{"formula": "Ba4OF6", "sg": "P63mc", "xc": "r2SCAN", "distance to the next valence band [eV]": 0.00}
{"formula": "Y2Ni2SiC", "sg": "Immm", "xc": "r2SCAN", "bulk modulus [GPa]": 128}
{"formula": "SrCaSb", "sg": "I4/mmm", "xc": "r²SCAN+rVV10", "elastic constant (C11) [GPa]": 67.0, "elastic constant (C12) [GPa]": 21.1, "elastic constant (C13) [GPa]": 16.1, "elastic constant (C33) [GPa]": 89.1, "elastic constant (C44) [GPa]": 25.5, "elastic constant (C66) [GPa]": 36.1}
{"formula": "Pt2CuAl", "sg": "I4/mmm", "xc": "r2SCAN", "nearest neighbours (Pt–Al) [Å]": 2.64, "nearest neighbours (Pt–Cu) [Å]": 2.64}
{"formula": "Tl3La2CeS6", "sg": "C2/m", "xc": "r²SCAN+rVV10", "formation energy [eV per atom]": -1.7}
{"formula": "Sr4MnRe2O12", "sg": "R-3m", "xc": "r²SCAN+U shifted to the HSE06 gap", "computed onset above band gap [eV]": 0.06, "onset of direct absorption at 10 per μm [eV]": 1.73, "direct absorption at 589 nm [per μm]": 5.7, "efficiency of an ideal solar cell 0.5 μm thick by direct absorption [%]": 25.1}
{"formula": "Pd2SbTe", "sg": "P-6m2", "xc": "r2SCAN", "quadrupole coupling size (Sb) [MHz]": 135, "highest NQR line (Sb) [MHz]": 40.5, "field gradient Vzz (Te) [×10²¹ V/m²]": 2.80, "field gradient's asymmetry (Te)": 0.00}
{"formula": "SmCo2Ge2", "sg": "I4/mmm", "xc": "r2SCAN", "states at the Fermi level per eV per atom of its element (Sm 5d)": 0.53, "states at the Fermi level per eV per atom of its element (Co 3d)": 0.72, "states at the Fermi level per eV per atom of its element (Ge 4s)": 0.026, "states at the Fermi level per eV per atom of its element (Ge 4p)": 0.21}
{"formula": "KSr2Nb3O9", "sg": "P-3m1", "xc": "r2SCAN", "reflectance (450 nm) [%]": 5, "reflectance (550 nm) [%]": 0.0, "reflectance (633 nm) [%]": 56, "reflectance (650 nm) [%]": 68}
{"formula": "Ti2RuPd", "sg": "P4/mmm", "xc": "r2SCAN", "field gradient Vzz (Ti) [×10²¹ V/m²]": 1.25, "field gradient's asymmetry (Ti)": 0.61, "quadrupole coupling size (Ti) [MHz]": 7.45, "highest NQR line (Ti) [MHz]": 1.53, "field gradient Vzz (Ru) [×10²¹ V/m²]": -3.68, "field gradient's asymmetry (Ru)": 0.00}
{"formula": "C14H12Cl2OS", "sg": "P1", "xc": "r²SCAN+rVV10", "energy above hull [meV/atom]": 207, "cohesive energy [eV/atom]": 4.90, "density [g/cm³]": 1.53}
{"formula": "YAu2Ge", "sg": "Cmcm", "xc": "r2SCAN", "permittivity at 633 nm (ε1)": 12, "permittivity at 633 nm (ε2)": 24}
{"formula": "Cs2PoOF4", "sg": "Cmcm", "xc": "r²SCAN shifted to the HSE06 gap", "onset of direct absorption at 1 per μm [eV]": 6.42, "computed onset above band gap [eV]": 0.08, "onset of direct absorption at 10 per μm [eV]": 6.51, "direct absorption at 589 nm [per μm]": 0.00, "efficiency of an ideal solar cell 0.5 μm thick by direct absorption [%]": 0.0}
{"formula": "TiVIn2", "sg": "P4/mmm", "xc": "r2SCAN", "plasma frequency [eV]": 3.09, "rms Fermi velocity [×10⁵ m/s]": 3.44, "resistivity times mean free path [×10⁻¹⁶ Ω m²]": 19.6, "lowest plasma frequency [eV]": 2.70, "highest plasma frequency [eV]": 3.75, "resistivity times mean free path along best axis [×10⁻¹⁶ Ω m²]": 14.2}
{"formula": "InAlS3", "sg": "Cmc21", "xc": "r²SCAN+rVV10", "bulk modulus [GPa]": 40}
{"formula": "Sc2AuZn2", "sg": "I4mm", "xc": "r2SCAN", "plasma frequency [eV]": 2.78, "rms Fermi velocity [×10⁵ m/s]": 3.26, "resistivity times mean free path [×10⁻¹⁶ Ω m²]": 22.9, "lowest plasma frequency [eV]": 1.51, "highest plasma frequency [eV]": 3.24, "resistivity times mean free path along best axis [×10⁻¹⁶ Ω m²]": 17.8}
{"formula": "C4H18Cl4MnN8O4", "sg": "P21/c", "xc": "r²SCAN+rVV10 shifted to the HSE06 gap", "refractive index at 589 nm (at 29° from a)": 1.55, "refractive index at 589 nm (along b)": 1.70, "refractive index at 589 nm (at 11° from c)": 1.72}
{"formula": "Mn2Pd3Pt3", "sg": "Pmmm", "xc": "r2SCAN", "computed band gap with spin-orbit coupling [eV]": 0.00}
{"formula": "Ni6IrCu", "sg": "P4/mmm", "xc": "HSE06", "computed band gap [eV]": 0.0}
{"formula": "KFeBr3", "sg": "Pnma", "xc": "r²SCAN+U+rVV10", "electron density of states mass [m_e]": 15, "effective density of conduction states at 300 K [per cm³]": 1.5e+21, "distance to the next conduction band of its spin [eV]": 0.00, "hole mass [m_e]": 3.6, "hole density of states mass [m_e]": 5.6, "effective density of valence states at 300 K [per cm³]": 3.3e+20}
{"formula": "SrAuAs", "sg": "P63/mmc", "xc": "r2SCAN", "mean Bader basin volume (Sr) [Å³]": 18.9, "mean Bader basin volume (Au) [Å³]": 27.9, "mean Bader basin volume (As) [Å³]": 27.6}
{"formula": "Cs3Hg2Br7", "sg": "Cmmm", "xc": "r²SCAN+rVV10", "nearest neighbours (Hg–Br) [Å]": 2.70, "nearest neighbours (Cs–Br) [Å]": 3.66}
{"formula": "CaTa2N4", "sg": "Cmcm", "xc": "HSE06", "computed least direct gap [eV]": 1.65, "computed band gap with spin-orbit coupling [eV]": 1.16, "computed least direct gap with spin-orbit coupling [eV]": 1.66}
{"formula": "V4W5Cr", "sg": "P4/mmm", "xc": "r2SCAN", "mean Bader basin volume (V) [Å³]": 10.1, "mean Bader basin volume (W) [Å³]": 18.3, "mean Bader basin volume (Cr) [Å³]": 11.0}
{"formula": "C14H8Mn2N2O10", "sg": "P21/c", "xc": "r²SCAN+rVV10", "electrons per atom (filled shells, N 2p)": 3.3, "band centre from the valence band top (filled shells, N 2p) [eV]": -5.45, "electrons per atom (filled shells, H 1s)": 0.5, "band centre from the valence band top (filled shells, H 1s) [eV]": -7.78, "electrons per atom (filled shells, Mn 3d)": 5.2, "band centre from the valence band top (filled shells, Mn 3d) [eV]": -1.50}
{"formula": "ordered Ge0.0625Si0.9375", "sg": "P1", "xc": "r2SCAN", "distance to the next valence band [eV]": 0.00}
{"formula": "AlTa2Te4", "sg": "P21/c", "xc": "r²SCAN+rVV10", "elastic constant (C11) [GPa]": 147, "elastic constant (C12) [GPa]": 39.2, "elastic constant (C13) [GPa]": 7.7, "elastic constant (C22) [GPa]": 165, "elastic constant (C23) [GPa]": 7.6, "elastic constant (C33) [GPa]": 37.7}
{"formula": "LaIrSn5", "sg": "P4/mmm", "xc": "r2SCAN", "absorption of a small sphere in water (400 to 700 nm) [μm²/μm³]": 11, "absorption of a small sphere in water (700 to 1350 nm) [μm²/μm³]": 3.7}
{"formula": "C8H16MnN8O6", "sg": "P21/c", "xc": "r²SCAN+rVV10 shifted to the HSE06 gap", "refractive index at long wavelengths": 1.66, "electronic permittivity": 2.75, "refractive index at 589 nm": 1.69, "birefringence at long wavelengths": 0.322, "birefringence at 589 nm": 0.353, "Abbe number": 32}
{"formula": "Na2CaPuO4", "sg": "P2/m", "xc": "r²SCAN+U", "volume [Å³ per atom]": 14}
{"formula": "V12AuSi3", "sg": "Pmmm", "xc": "r2SCAN", "states at Fermi level with spin-orbit coupling [per eV per atom]": 1.15}
{"formula": "MoMnIr6", "sg": "P4/mmm", "xc": "r2SCAN", "quadrupole coupling size (Mn) [MHz]": 8.60, "highest NQR line (Mn) [MHz]": 2.58}